formula & case & functional & remark & result \\
\hline
reaction of WF6 with SiH4 to form W(SiH3)F5 and HF in the gas phase & - & ωB97X-D3(BJ) & - & W-F distance (reacting bond in the first reactant) 1.84 Å; W-F Mayer bond order (reacting bond in the first reactant) 1.09; Hirshfeld charge on the W in the first reactant 0.99 e; H-Si distance (reacting bond in the second reactant) 1.48 Å; H-Si Mayer bond order (reacting bond in the second reactant) 0.96 \\
O(2×1)/Mo(110) with threefold-hollow adsorption at θ_O = 0.5 & N atom (bonded to 2 C and Zr, and to Mo of the surface) of intact adsorbed Zr(NMe2)4, coverage 0.89 per nm² & PBEsol ΔSCF on r2SCAN+rVV10 geometries & its lab check passed, but had no case like this; partly dissociated, with a bond stretched by over 18% & core-level N 1s binding energy (from the Fermi level, calibrated to one measured line) 398.33 eV \\